Computed values

Calculations on SrCa4P8 (C2/m, monoclinic) with r²SCAN yield an effective electron mass at 8° to the a* axis of 0.43 m₀, an electron effective mass along b of 0.45 m₀ and an effective electron mass at 8° to the c direction of 3.7 m₀.
Calculations on Eu2CuGe4O12 (P-1, triclinic) with r²SCAN yield an effective electron mass at 10° to the c direction of 32 m₀.
With r2SCAN+rVV10, we obtain for DyHI2 (R3m) an in-plane (ab) electron effective mass of 1.2 m₀ and an electron effective mass me* along the c direction of 0.46 m₀.
Calculations on MnSn3S6 (P2_1/m, monoclinic) with r²SCAN yield an electron effective mass along b of 0.66 m₀, an effective electron mass at 3° to the a* axis of 0.77 m₀ and an effective electron mass at 3° to the c direction of 2.2 m₀.
With r2SCAN+rVV10, we obtain for CsHoCdTe3 (Cmcm, orthorhombic) an electron effective mass along the a axis of 0.22 m₀, an electron effective mass me* along the c direction of 1.2 m₀ and an electron effective mass along b of 3.0 m₀.
Calculations on fluorine (Cmce, orthorhombic) with r2SCAN+rVV10 yield an electron effective mass me* along the c direction of 1.4 m₀, an electron effective mass along b of 5.8 m₀ and an electron effective mass along the a axis of 6.1 m₀.
With r²SCAN, we obtain for Pb4GdSb3O13 (R3m, rhombohedral) an in-plane (ab) electron effective mass of 0.39 m₀ and an electron effective mass me* along the c direction of 0.32 m₀.
Calculations on RbCuCdSe2 (Cmme, orthorhombic) with r2SCAN+rVV10 yield an electron effective mass along b of 0.22 m₀, an electron effective mass along the a axis of 0.34 m₀ and an electron effective mass me* along the c direction of 0.37 m₀.
With r2SCAN+rVV10, we obtain for C6H10S2 (P21/c) an electron effective mass along the a axis of 0.28 m₀.
Calculations on Ba(OH)Cl·4H2O (P-1, triclinic) with r2SCAN+rVV10 yield a me* at 17° from [101] of 0.49 m₀, a me* at 3° from [10−1] of 0.51 m₀ and an electron effective mass along b of 0.61 m₀.
Calculations on Y2MgIrO6 (P2_1/c, monoclinic) with r²SCAN yield an electron effective mass along b of 4.5 m₀ and an effective electron mass at 10° to the c direction of 46 m₀.
Calculations on RbTlMoS4 (Cmcm, orthorhombic) with r2SCAN+rVV10 yield an electron effective mass along the a axis of 0.36 m₀, an electron effective mass along b of 0.63 m₀ and an electron effective mass me* along the c direction of 0.73 m₀.